DFT results

B3ON2F [P2_12_12_1, #19]
functional: the Bethe-Salpeter equation (on r2SCAN's bands)
binding energy of the lowest singlet exciton by the Bethe-Salpeter equation: 1.315 eV
height of the lowest singlet exciton above the lowest triplet: 162.1 meV
best-polarised oscillator strength of the first bright exciton: 21.8 per nm³
total oscillator strength of the first bright exciton: 7.26 per nm³
separation of the lowest singlet from the first that isn't dark: 0.000 meV
height of the first bright exciton above the lowest singlet: 194 meV

TaOCl2 [C2/m, #12]
functional: the Bethe-Salpeter equation (on r2SCAN's bands)
binding energy of the lowest singlet exciton by the Bethe-Salpeter equation: 0.757 eV
height of the lowest singlet exciton above the lowest triplet: 321.8 meV
separation of the lowest singlet from the first that isn't dark: 0.000 meV

Sr2RuPbC24H24Cl8 [P-1, #2]
functional: the Bethe-Salpeter equation (on r2SCAN's bands)
binding energy of the lowest singlet exciton by the Bethe-Salpeter equation: 1.942 eV
height of the lowest singlet exciton above the lowest triplet: 507.2 meV

Ge(TeO3)2 [P2_1/c, #14]
functional: the Bethe-Salpeter equation (on r2SCAN's bands)
binding energy of the lowest singlet exciton by the Bethe-Salpeter equation: 0.888 eV
height of the lowest singlet exciton above the lowest triplet: 540.1 meV
best-polarised oscillator strength of the first bright exciton: 8.3 per nm³
total oscillator strength of the first bright exciton: 2.75 per nm³
separation of the lowest singlet from the first that isn't dark: 0.000 meV
height of the first bright exciton above the lowest singlet: 0.000 meV

KTeO3 [Fm-3m], gap: G0W0
functional: the Bethe-Salpeter equation (on r2SCAN's bands)
binding energy of the lowest singlet exciton by the Bethe-Salpeter equation: 0.117 eV
separation of the first bright exciton from the lowest singlet: 0.000 meV
separation of the lowest singlet from the first that isn't dark: 0.000 meV
total oscillator strength of the first bright exciton: 3.78 per nm³
best-polarised oscillator strength of the first bright exciton: 3.8 per nm³
height of the lowest singlet exciton above the lowest triplet: 46.3 meV

Ca4CoHf5Ti5SbO28 [P1]
functional: the Bethe-Salpeter equation (on r2SCAN's bands)
binding energy of the lowest singlet exciton by the Bethe-Salpeter equation: 2.091 eV
separation of the lowest singlet from the first that isn't dark: 1764 meV
height of the lowest singlet exciton above the lowest triplet: 681.7 meV

K11In(PO4)4 [P1]
functional: the Bethe-Salpeter equation (on r2SCAN's bands)
binding energy of the lowest singlet exciton by the Bethe-Salpeter equation: 1.329 eV
height of the lowest singlet exciton above the lowest triplet: 1557.5 meV
best-polarised oscillator strength of the first bright exciton: 3.2 per nm³
total oscillator strength of the first bright exciton: 1.07 per nm³
separation of the lowest singlet from the first that isn't dark: 0.000 meV
height of the first bright exciton above the lowest singlet: 0.000 meV

Li3Nd2(BO3)3 [P21/c]
functional: the Bethe-Salpeter equation (on r2SCAN's bands)
binding energy of the lowest singlet exciton by the Bethe-Salpeter equation: 1.028 eV
height of the lowest singlet exciton above the lowest triplet: 76.9 meV
best-polarised oscillator strength of the first bright exciton: 0.6 per nm³
total oscillator strength of the first bright exciton: 0.21 per nm³
separation of the lowest singlet from the first that isn't dark: 29 meV
height of the first bright exciton above the lowest singlet: 41 meV